Calculations on a sheet of MoS2 with GGA-PBEsol yield a theoretical band gap of 1.67 eV.
With GGA-PBE, we obtain for the (110) surface of Ni (space group Fm-3m) (6.1 Å film) (remark: doubtful: it includes the strain energy of another functional's geometry) a surface energy of 2.63 J/m2. In the lab, Ni (Fm-3m) shows a mean surface energy of 1.81 J/m² (solid at melting point).
With AM05, we obtain for MgZnSe2 (space group P4/mmm) (remark: doubtful) a density of states within about 0.2 eV of the Fermi level of 0.146 states/eV per atom.
Calculations on an ultrathin sheet of BiLiCl4 (space group No. 12) (1 ML) with SevenNet-l3i5+D3(BJ) (machine-learned potential) yield a cleavage energy of 0.17 J/m2.